{"compound": "orthorhombic Ca2Co2AgAuGe4", "space_group": "C222, No. 21", "method": "PBEsol+SOC", "remark": "not the ground state", "net magnetic moment μ [μ_B/atom]": 0.23}
{"compound": "tetragonal ordered Mg0.5Zn0.5SnSb2", "space_group": "I-4, No. 82", "system": "pressure: 4.5 GPa", "method": "HSE06 hybrid DFT", "theoretical electronic band gap [eV]": 0.94}
{"compound": "monoclinic Cs2TlInCl4", "space_group": "P2/m, No. 10", "system": "in the Cs2TlInBr4 lattice", "method": "PET-OMat-S (machine-learned potential)", "lowest zone-centre optic mode frequency (negative when imaginary) [cm-1]": -45.10}
{"compound": "monoclinic ordered TlI0.25Cl0.75", "space_group": "Cm, No. 8", "method": "r²SCAN+rVV10", "ρ_calc [g/cc]": 6.834, "average nearest-neighbor distance [Å]": 3.052, "unit cell dimension a [Å]": 8.547, "length of lattice vector b [Å]": 9.898, "unit cell dimension c [Å]": 6.500, "conventional unit cell angle β [°]": 111.8}
{"compound": "Mg5PdSn", "space_group": "P4/mmm", "method": "SG4", "enthalpy of formation [eV/atom]": -0.32}
{"compound": "cubic PtPdSi", "space_group": "F-43m, No. 216", "method": "DFT-LDA", "remark": "without LO-TO splitting", "highest-frequency Γ mode without LO–TO splitting [cm-1]": 339}
{"compound": "tetragonal AlSb", "space_group": "P4_2/mnm, No. 136", "method": "sX-LDA", "theoretical smallest direct gap [eV]": 1.252, "expt.": "AlSb (F-43m): smallest direct gap = 2.22 eV (single crystal, 300 K, p-type, electroreflectance)"}
{"compound": "trigonal CsCaLaCl6", "space_group": "P312, No. 149", "method": "r2SCAN meta-GGA", "mean atomic volume [Å3/atom]": 38.4}
{"compound": "Bi2ScInO", "space_group": "P4/mmm", "method": "optB88-vdW", "enthalpy of formation [eV/atom]": -0.81}
{"compound": "4H-SiC", "system": "biaxial ε∥ = -0.5%, (11-20) plane", "method": "r2SCAN meta-GGA", "unit cell dimension a [Å]": 3.066, "unit cell dimension c [Å]": 10.02, "ρ_calc [g/cc]": 3.252, "average nearest-neighbor distance [Å]": 1.877, "minimum first-shell distance around Si [Å]": 1.876, "maximum first-shell Si–neighbour separation r_max [Å]": 1.886, "expt.": "unstrained SiC (4-layer polytype, P63mc): density = 3.21 g/cm³ (ceramic, sintered, mixed 4H/6H, powder with 0.6 wt% O); unstrained SiC (4H, P63mc): a = 3.073, c = 10.05 Å"}
{"compound": "tetragonal ordered HfRhAs0.5P0.5", "space_group": "P-4m2, No. 115", "method": "SevenNet-0 (machine-learned potential)", "enthalpy of formation [eV/atom]": -0.89}
{"compound": "tetragonal VMoN", "space_group": "P4/nmm, No. 129", "method": "optB88-vdW", "density of states N(E) averaged over approximately EF ± 0.2 eV [states/eV per atom]": 0.616}
{"compound": "rhombohedral WNbMo3", "space_group": "R3m, No. 160", "method": "r2SCAN meta-GGA", "ρ_calc [g/cc]": 11.66, "average nearest-neighbor distance [Å]": 2.735, "unit cell dimension a [Å]": 4.497, "unit cell dimension c [Å]": 13.77, "mean bond length between the W site and its 14 nearest neighbours [Å]": 2.936}
{"compound": "orthorhombic PbSi4C", "space_group": "Imm2, No. 44", "method": "r2SCAN meta-GGA", "density of states N(E) averaged over approximately EF ± 0.2 eV [states/eV per atom]": 0.248}
{"compound": "tetragonal ZnTl2SnP4", "space_group": "I-42m, No. 121", "method": "DFT (PBEsol)", "mean atomic volume [Å3/atom]": 24.6}
{"compound": "rhombohedral ordered In0.5Al0.5P0.5As0.5", "space_group": "R3m, No. 160", "system": "pressure: 2 GPa", "method": "r2SCAN meta-GGA", "mean atomic volume [Å3/atom]": 23.6}